Calculated properties

* LuB2C [Pbam], substitutional germanium impurity at the carbon site (GeC), 1/8 substitution: r²SCAN density of states within about 0.4 eV of the Fermi level 0.173 states/eV per atom
* Sr3Pd4Sn7 [P-1], Au substituting for Pd (5-fold site), 1 in 8: PBEsol density of states within about 0.4 eV of the Fermi level 0.448 states/eV per atom
* cubic Laves phase ScNi2, substitutional zinc impurity at the nickel site (ZnNi), x_Zn = 25%: r²SCAN density of states within about 0.4 eV of the Fermi level 0.638 states/eV per atom
* tungsten digermanide [I4/mmm]: r²SCAN+rVV10 density of states within about 0.4 eV of the Fermi level 0.221 states/eV per atom
* NbIr8 [I4/mmm], neutral Nb-on-Ir antisite (next to 11 Ir and 1 Nb), 27-atom cell: rVV10 density of states within about 0.4 eV of the Fermi level 0.908 states/eV per atom
* Co6Ga5Al [Cmmm], neutral Ga vacancy (site 2 of 3), 36-atom cell: PBEsol density of states within about 0.4 eV of the Fermi level 0.506 states/eV per atom
* CaZnSn [F-43m], substitutional gallium impurity at the tin site (GaSn), 1/8 substitution: PBEsol density of states within about 0.4 eV of the Fermi level 0.192 states/eV per atom
* WPd2 [Immm]: PBEsol density of states within about 0.4 eV of the Fermi level 0.544 states/eV per atom
* IrRh2Co4 [C2/m], substitutional nickel impurity at the rhodium site (NiRh), 1/10 substitution: PBEsol density of states within about 0.4 eV of the Fermi level 1.410 states/eV per atom, spin polarisation near the Fermi level -18.72 %, net spin moment of the cell 35.94 μB, largest spin moment on one atom 1.727 μB
* Mg2FeO4 [I41/amd], neutral N interstitial, 28-atom cell: v2-sregTM density of states within about 0.4 eV of the Fermi level 0.227 states/eV per atom, spin polarisation near the Fermi level 44.66 %, net spin moment of the cell 18.6 μB, largest spin moment on one atom 3.914 μB
* SrZr2Pt2 [I4/mmm]: r²SCAN+rVV10 density of states within about 0.4 eV of the Fermi level 0.526 states/eV per atom
* La3SnSb2 [Immm]: PBEsol density of states within about 0.4 eV of the Fermi level 0.591 states/eV per atom
* BaAu2Sn [P6_3/mmc], substitutional copper impurity at the gold site (CuAu), x_Cu = 25%: PBEsol density of states within about 0.4 eV of the Fermi level 0.451 states/eV per atom
* Hf5CuPb3 [P6_3/mcm], substitutional indium impurity at the lead site (InPb), 1/12 substitution: SG4 density of states within about 0.4 eV of the Fermi level 0.744 states/eV per atom
* MgPd6Ag5 [C2/m], neutral vacancy on the palladium sublattice (VPd) (next to 7 Ag, 1 Mg and 4 Pd), calculated in a cell of 36 atoms: r²SCAN density of states within about 0.4 eV of the Fermi level 0.397 states/eV per atom
* TiCuAl [Imma]: r²SCAN density of states within about 0.4 eV of the Fermi level 0.510 states/eV per atom, spin polarisation near the Fermi level 0.01 %, largest spin moment on one atom 1.070 μB
* PdPtNi2SiGe [P2_1/m]: N12 density of states within about 0.4 eV of the Fermi level 0.236 states/eV per atom
* fluorite-type AuIn2, substitutional magnesium impurity at the indium site (MgIn), 1/16 substitution: r²SCAN (remark: doubtful) density of states within about 0.4 eV of the Fermi level 0.298 states/eV per atom
* orthorhombic SrCuO2: PBEsol density of states within about 0.4 eV of the Fermi level 0.164 states/eV per atom
* La2PtNi4Sb3 [C222]: HSE06 density of states within about 0.4 eV of the Fermi level 0.458 states/eV per atom
* BaSr5Mg4 [P4/mmm], neutral native strontium interstitial (Sr_{i}), calculated in a cell of 40 atoms: r²SCAN density of states within about 0.4 eV of the Fermi level 0.966 states/eV per atom
* Ta3W3Mo [Cm], substitutional bismuth impurity at the tungsten site (BiW) (site 1 of 3), 1/12 substitution: LDA density of states within about 0.4 eV of the Fermi level 0.678 states/eV per atom
* Sn3Ge7Si2 [Cm], neutral vacancy on the tin sublattice (VSn) (site 2 of 3), calculated in a cell of 36 atoms: PBEsol density of states within about 0.4 eV of the Fermi level 0.226 states/eV per atom
* TiCrAl6 [P4/mmm], neutral aluminum antisite on the titanium site (AlTi), calculated in a cell of 32 atoms: r²SCAN density of states within about 0.4 eV of the Fermi level 0.369 states/eV per atom, spin polarisation near the Fermi level -8.98 %, net spin moment of the cell 8.521 μB, largest spin moment on one atom 2.691 μB